Simulation summary

We ran r²SCAN on InLuO3 (Ibca) (temperature: 300) and found that its c-axis phonon thermal conductivity κ_ph at T = 300 K (Boltzmann transport equation, r²SCAN meta-GGA) is 9.72 W m-1 K-1.
We ran r2SCANh on kesterite Ag2ZnGeS4 (I-4) and found that its E_f is -0.5 eV per atom. Measurements on Ag2ZnGeS4 (phase not stated) find a formation enthalpy of -449.2 kJ/mol (298 K).
We ran r²SCAN on PdSr2O4 (I4/mmm) and found that its net magnetization is 0.0 μB/atom.
We ran r2SCAN+rVV10 on InZnAsTe (R3m) and found that its mass density is 5.64 g cm⁻³, its energy relative to competing phases is 10 meV/atom and its cohesive energy (E_coh) is 2.91 eV per atom.
We ran r²SCAN on BeFe2 (I4/mcm) and found that its net magnetization is 1.6 μB/atom.
We ran r²SCAN on BiSnK2 (P2_1/m) and found that its shear modulus G is 10 GPa and its Young's modulus is 26 GPa.
When In2AsP (I-42d) (temperature: 300, mass of: As, mass: 121.8) is calculated with Boltzmann equation in r2SCAN+rVV10, with As's mass set to 121.8, the κ_l,avg (300 K, BTE, r2SCAN, mass of one element modified) is 16.99 W m-1 K-1, the largest principal value of the r2SCAN BTE lattice thermal conductivity tensor at 300 K with the mass of one element artificially altered is 17.27 W m-1 K-1, the minimum over directions of the lattice thermal conductivity κ_l at 300 K from r2SCAN Boltzmann transport with mass substitution on one element is 16.44 W m-1 K-1, the r2SCAN-BTE phonon thermal conductivity anisotropy factor (highest/lowest direction) at 300 K after changing the atomic mass of one element is 1.05, the direction-averaged κ_L at 300 K without isotope scattering (r2SCAN phonon BTE, modified atomic mass for one element) is 17.01 W m-1 K-1 and the mean relative phonon linewidth at 300 K (BTE, r2SCAN, one element's mass changed) is 0.58 %.
We ran Boltzmann equation in r2SCAN on GaCdSbTe (R3m) and found that its ratio of maximum to minimum directional lattice thermal conductivity at 300 K from the Boltzmann transport equation with the r2SCAN functional is 1.28, its r2SCAN BTE phonon thermal conductivity κ_ph in the direction of poorest heat conduction at 300 K is 6.20 W m-1 K-1, its mean phonon Γ/ω (r2SCAN, 300 K) is 1.1 % and its average κ_L at 300 K (BTE, r2SCAN) is 7.37 W m-1 K-1.
When LaRbSe4 (P4/nbm) is calculated with r2SCAN's bands fitted to HSE06's (with spin-orbit coupling), the E_g used (HSE06+SOC) is 1.61 eV.
When Mo3Al2O12 (Pbcn) (gap: HSE06, wavelength: 200, period: 100, width: 30, height: 150) is calculated with r2SCAN with the gap of HSE06, with independent particles, the thin-film refractive index (n) at λ = 200 nm is 2.55 and the film extinction coefficient at 200 nm is 1.08.
We ran G0W0 with spin-orbit coupling on AlTe (P6_3/mmc) and found that its computed energy gap is 1.9 eV.
When PbCaTe2 (I4_1/amd) is calculated with r²SCAN, the net magnetization is 0.0 μB/atom.
When Nb3LiO8 (P2_1/c) is calculated with r²SCAN, the lattice thermal conductivity along the most conductive direction at 300 K (BTE, r2SCAN) is 3.41 W m-1 K-1.
When TiTa6W5 (Amm2) is calculated with r²SCAN, the bulk modulus B is 233 GPa.
When Al8Fe3(10-1) (C2/c) is calculated with r²SCAN, the WF is 3.5 eV.
We ran r2SCAN+rVV10 on Sr3P4 (Fdd2) and found that its lattice thermal conductivity along the most conductive direction at 300 K (BTE, r2SCAN) is 3.00 W m-1 K-1.